Crystal	System	Functional	Remark	Result
short-circuited Ru(0001)/ZrO2(100)/Ru(0001) capacitor with a tetragonal (P42/nmc) film	8 cation planes thick, clamped to the polar phase's lattice, pseudocubic indices, fourfold axis in the plane along the polar phase's long axis, hcp Ru strained to fit the film, abrupt single-domain model	PBEsol with a finer k-mesh on r²SCAN+rVV10 geometries	not checked against measurements; the electrode is strained by up to 5.5%; the film's middle turned polar	change in the capacitor's total energy on going from the polar film to this phase 34 meV per formula unit
a shorted capacitor of monoclinic (P21/c) HfO2 (001) between O-ended IrO2(100) electrodes	8 cation planes thick, clamped to the polar phase's lattice, twofold axis a along the polar phase's long axis, rutile IrO2 strained to fit the film, abrupt single-domain model	PBEsol on r²SCAN+rVV10 geometries	not checked against measurements; the electrode is strained by up to 5.1%; an electrode reconstructed; the reference film became distorted at an interface	change in the capacitor's total energy on going from the polar film to this phase -10 meV per formula unit; interface-and-field contribution to the energy relative to the polar capacitor 0.42 J/m²